PtVSe3Te, two-dimensional structure by r2SCAN → a-axis length 3.671 Å, lattice parameter b 6.052 Å, vertical distance between the top and bottom atoms 3.298 Å
AuBa2P [R3m] by r2SCAN+SOC (remark: doubtful: it includes the strain energy of another functional's geometry) → ΔH_f -1.0 eV atom⁻¹
MgPt8 [I4/mmm], (110) surface, 17.6 Å film by HISS → computed band-gap energy 0.0 eV
In2AlGa5As6Sb2 [Pm], close pair by HSE06 (remark: doubtful: it includes the strain energy of another functional's geometry) → defect pairing energy (negative when pairing is favourable) 0.005 eV
HfSeH2 [R-3m], two-dimensional structure, thickness 1 layer by rev-vdW-DF2 → orientationally averaged effective hole mass (harmonic average) 0.422 m_0
RhLa2CaS5O [P1] by r2SCAN → ΔH_f -2.0 eV atom⁻¹
Ta2Nb3 [Fmmm] by HSE06 → electronic density of states near the Fermi level (within about 0.4 eV) 1.164 states/eV per atom
Ba2MgAu [R3m], (11-20) surface, 19.0 Å film by PBEsol → electronic density of states near the Fermi level (within about 0.2 eV) 0.918 states/eV per atom
Ir3Si7 [Im-3m], neutral silicon-site vacancy (VSi) (next to 4 Ir), 40-atom cell, Ir-rich growth conditions by PBEsol → energy of formation 0.5 eV
HfBaS3 [Cmmm] by HSE06 → computed widest gap in the density of states around E_F 1.613 eV, computed energy gap between occupied and unoccupied states 1.613 eV
IrNaRb2Br6 [P-3m1] by r2SCAN → ΔH_f -1.4 eV atom⁻¹
Sn4Co3Fe [Im-3m] by r2SCAN → computed band-gap energy 0.0 eV